DFT results

Q: What does r2SCAN give for TaMn4Rh (F-43m, cubic) (remark: doubtful: the average over energy may be far from the value at the Fermi level itself, and can even change the other way)?
A: The density of states within about 0.4 eV of the Fermi level is 1.214 states/eV per atom.

Task: estimate the r2SCAN result for Zr on the Sc site in ScTi2InC (P2/m, monoclinic) (1-in-6 replacement).
Answer: density of states within about 0.4 eV of the Fermi level 0.663 states/eV per atom

Task: estimate the r2SCAN+rVV10 result for a neutral vacancy on the Al sublattice (site 2 of 6) in Ru3CuAl6 (Amm2, orthorhombic) (30 atoms/cell).
Answer: density of states within about 0.4 eV of the Fermi level 0.334 states/eV per atom

Task: estimate the r2SCAN result for NiPd2Cd4 (I4/mmm, tetragonal).
Answer: density of states within about 0.4 eV of the Fermi level 0.376 states/eV per atom

Task: estimate the HSE06 result for Cd substituting for Pd in B2 PdAl (Pm-3m) (1 in 16).
Answer: density of states within about 0.4 eV of the Fermi level 0.268 states/eV per atom

Task: estimate the PBEsol result for neutral Pd on the vanadium site in V3Pd4 (P6/mmm, hexagonal) (28 atoms/cell).
Answer: density of states within about 0.4 eV of the Fermi level 0.865 states/eV per atom

Task: estimate the r2SCAN result for In on the Si site (4-fold site) in Ce2Si7 (Cmmm, orthorhombic) (1-in-28 replacement).
Answer: density of states within about 0.4 eV of the Fermi level 0.991 states/eV per atom

Q: What does BEEF-vdW give for a neutral Al vacancy in Mg3Pt3Al2 (P63/mcm) (32-atom cell)?
A: The density of states within about 0.4 eV of the Fermi level is 0.404 states/eV per atom.

Task: estimate the vdW-DF3-opt2 result for a neutral Ta vacancy in TaRhCu2 (I-4m2) (36-atom cell).
Answer: density of states within about 0.4 eV of the Fermi level 0.456 states/eV per atom

Q: What does PBEsol give for MnCo2Pb (Fm-3m, cubic)?
A: The density of states within about 0.4 eV of the Fermi level is 0.530 states/eV per atom, the spin polarisation near the Fermi level is 28.83 %, the largest spin moment on one atom is 3.227 μB, the magnetocrystalline anisotropy (positive for an easy axis) is 0.000 meV/atom, the magnetocrystalline anisotropy per volume (positive for an easy axis) is 0.000 MJ/m³ and the orbital moment of the most magnetic element is 0.024 μB.

Task: estimate the r2SCAN+SOC result for dinickel boride (I4/mcm, tetragonal).
Answer: density of states within about 0.4 eV of the Fermi level 0.626 states/eV per atom

Q: What does r2SCAN give for Ti3Fe2Zn (P4/mmm)?
A: The density of states within about 0.4 eV of the Fermi level is 0.488 states/eV per atom.

Q: What does LDA give for a neutral vacancy on the La sublattice (8-fold site) in Mg3La4Ag (P4/mmm, tetragonal) (32 atoms/cell)?
A: The density of states within about 0.4 eV of the Fermi level is 1.077 states/eV per atom.

Q: What does rev-vdW-DF2 give for Ba on the Sr site in Sr2Rh3Sn (R-3m, rhombohedral) (1-in-8 replacement)?
A: The density of states within about 0.4 eV of the Fermi level is 0.715 states/eV per atom.

Q: What does r2SCAN give for a neutral vacancy on the Ni sublattice (site 2 of 5) in ordered Ni2Ge0.75Si0.25 (Imm2, orthorhombic) (36 atoms/cell)?
A: The density of states within about 0.4 eV of the Fermi level is 0.531 states/eV per atom.

Task: estimate the HISS result for a neutral Ga interstitial in CaGa2Al (Pnma, orthorhombic) (32 atoms/cell).
Answer: density of states within about 0.4 eV of the Fermi level 0.186 states/eV per atom

Task: estimate the r2SCAN result for Mn substituting for Ni (site 1 of 5) in TaNi14Ga (P4/mmm) (1 in 28).
Answer: density of states within about 0.4 eV of the Fermi level 0.883 states/eV per atom, spin polarisation near the Fermi level -57.99 %, net spin moment of the cell 15.6 μB and largest spin moment on one atom 3.750 μB

Q: What does WC give for hexagonal Pd2Ge (P-62m, hexagonal)?
A: The density of states within about 0.4 eV of the Fermi level is 0.245 states/eV per atom.

Q: What does LDA give for a neutral vacancy on the Zn sublattice in CaZnSn (F-43m, cubic) (24 atoms/cell)?
A: The density of states within about 0.4 eV of the Fermi level is 0.275 states/eV per atom.

Q: What does WC give for a neutral vacancy on the Ga sublattice (site 3 of 3) in Sr2ZnGa4Al3 (P-4m2, tetragonal) (30 atoms/cell)?
A: The density of states within about 0.4 eV of the Fermi level is 0.289 states/eV per atom.

Task: estimate the r2SCAN result for Pb on the Mg site in Mg2Sc2Au3Zn (P-4m2, tetragonal) (1-in-8 replacement).
Answer: density of states within about 0.4 eV of the Fermi level 0.441 states/eV per atom

Task: estimate the PBEsol result for Zr on the Y site (10-fold site) in Y2NiGe6 (Pm, monoclinic) (1-in-8 replacement).
Answer: density of states within about 0.4 eV of the Fermi level 0.263 states/eV per atom

Task: estimate the PBEsol result for Ga on the B site in ordered Ba0.5Sr0.5Pt4B (P6/mmm, hexagonal) (1-in-6 replacement).
Answer: density of states within about 0.4 eV of the Fermi level 0.509 states/eV per atom

Task: estimate the r2SCAN result for a neutral vacancy on the Co sublattice in cubic Laves phase ScCo2 (24 atoms/cell).
Answer: density of states within about 0.4 eV of the Fermi level 0.796 states/eV per atom, spin polarisation near the Fermi level -43.92 %, net spin moment of the cell 16.11 μB and largest spin moment on one atom 1.580 μB